Computed values

With r2SCAN with spin–orbit coupling, we obtain for Ni4 Pt1 V1 [P21/m] an orbital moments (spins along [1 0 0.54], V) of -0.001 μB, an orbital moments (spins along [1 0 0.54], Pt) of 0.036 μB and an orbital moments (spins along b, Pt) of 0.039 μB.
With r2SCAN with spin–orbit coupling, we obtain for Al1 Hf2 V1 [P4/mmm] an orbital moments (spins along c, Hf) of -0.034 μB, an orbital moments (spins along c, V) of -0.140 μB, an orbital moments (spins along c, Al) of 0.000 μB and an orbital moments (spins along a, Al) of 0.003 μB.
Calculations on Fe9 Y2 Zr1 [R-3m] with r2SCAN with spin–orbit coupling yield an orbital moments (spins along c, Zr) of -0.027 μB, an orbital moments (spins along a, Y) of -0.007 μB and an orbital moments (spins along a, Zr) of -0.025 μB.
With r2SCAN with spin–orbit coupling, we obtain for Fe4 Ga3 Ti2 [P-3m1] an orbital moments (spins along [−0.08 −0.15 1], Ti) of -0.001 μB and an orbital moments (spins along [0.50 1 0.03], Ti) of -0.008 μB.
With r2SCAN with spin–orbit coupling, we obtain for Rb2CrO3 [C2/c] an orbital moments (spins along [0.64 0 1], Cr) of -0.028 μB.
With r2SCAN with spin–orbit coupling, we obtain for Nb1 Ti6 Zn1 [P4/mmm] an orbital moments (spins along a, Nb) of -0.006 μB.
With r2SCAN with spin–orbit coupling, we obtain for Mn1 Ni1 Pt1 Ta1 [Pmmm] an orbital moments (spins along a, Mn) of -0.001 μB, an orbital moments (spins along a, Ni) of -0.010 μB, an orbital moments (spins along a, Pt) of 0.018 μB and an orbital moments (spins along b, Mn) of 0.013 μB.
With r2SCAN with spin–orbit coupling, we obtain for Fe4 Nb1 Zr5 [P4/mmm] an orbital moments (spins along c, Nb) of -0.014 μB and an orbital moments (spins along a, Nb) of -0.009 μB.